1. orthorhombic HfNiCu2 (No. 59), (0 0 1) surface, spin-restricted: r2SCAN E_surf 1.90 J/m2
2. orthorhombic LiSrBiMoO6 (No. 33): HSE06 theoretical band gap 4.13 eV
3. tetragonal La5CTe4 (No. 87): r2SCAN+rVV10 G 30 GPa, E-modulus 78 GPa
4. Ca12HgO13 (I4/m): r2SCAN net magnetic moment μ 0.00 μB/atom
5. Mg2Zn7InSbTeO16 (C2221): r2SCAN mass density 5.89 g/cm3, E_compound − E_competing phases 11 meV/atom, cohesive energy 4.16 eV per atom
6. tetragonal Sr2NiRuO6 (No. 87): r2SCAN volume per atom 11.8 Å³/atom
7. Ca3PbS4 (P21/m): r2SCAN mass density 3.92 g/cm3, E_compound − E_competing phases 17 meV/atom, cohesive energy 4.60 eV per atom
8. rhombohedral YBiTe3 (No. 160): r2SCAN+rVV10 mass density 6.55 g/cm3, cohesive energy 3.83 eV per atom [experimental value: YBiTe3 (Bi2Te2S type, R-3m): density = 6.78 g/cm³ (directly measured density)]
9. orthorhombic SrNb2O4 (No. 57): the study of doping limits (r2SCAN, against HSE06's band edges) p-type Fermi-level pinning energy above the valence-band maximum -1.84 eV, n-type Fermi-level pinning position below the conduction band edge 0.35 eV
10. monoclinic Li6ZnGeSi2Te2Se8 (No. 4): r2SCAN+rVV10 volume per atom 24.1 Å³/atom
11. tetragonal Cs2NaGdH4F2 (No. 139): r2SCAN+rVV10 mass density 4.27 g/cm3, E_compound − E_competing phases 72 meV/atom, cohesive energy 3.26 eV per atom
12. monoclinic yttrium molybdate (Y2Mo3O12) (No. 15): r2SCAN net magnetic moment μ 0.00 μB/atom
13. trigonal LiGdMg2Mo6O16 (No. 156): r2SCAN+U G 63 GPa, E-modulus 165 GPa
14. rhombohedral Hf2CN (No. 166), (10-14) surface: r2SCAN (remark: on (10−14), next to C and Hf) ΔE‡_diss from H2(g) (r²SCAN) 0.36 eV, r2SCAN E_act for H2_ads dissociation 0.51 eV, transition-state (TS) energy for H2 splitting at the r2SCAN level 0.36 eV, r2SCAN energy of H2 fragments coadsorbed on neighboring sites 0.02 eV
15. Mg4Nb2O9 (P-3c1), (0001) surface: r2SCAN E_surf 1.21 J/m2
16. cubic Ni2Cu2Be3Si (No. 224), hydrogen at an interstitial site: r2SCAN binding energy of a single interstitial H atom -0.81 eV, relaxation volume Ω_rel of an interstitial hydrogen atom 3.3 Å3, change in total magnetization of the cell upon insertion of one H atom 0.00 μ_B
17. orthorhombic HfZr2V2MnGe3 (No. 59): r2SCAN mass density 7.98 g/cm3, E_compound − E_competing phases 16 meV/atom, cohesive energy 5.37 eV per atom, Fermi-level density of states 0.37 per eV per atom
18. gamma-CuBr (F-43m): r2SCAN+rVV10 theoretical band gap 0.88 eV [experimental value: band gap = 2.94 eV (cubic, 300 K, direct)]
19. hexagonal BaTaSe3 (No. 194): r2SCAN E_form -1.52 eV per atom
20. trigonal Ca3TeSeS (No. 156), (11-20) surface: r2SCAN+rVV10 E_surf 0.93 J/m2
21. NaBiNiTeO6 (Pc): HSE06 E_form -1.27 eV per atom
22. LuAlO3 (Pnma): HSE06 theoretical minimum direct band gap 7.76 eV
23. Bi3InS6 (Ia-3): r2SCAN+rVV10 volume per atom 26.4 Å³/atom
24. rhombohedral CdAlSbTe (No. 160): HSE06+D3 volume per atom 30.4 Å³/atom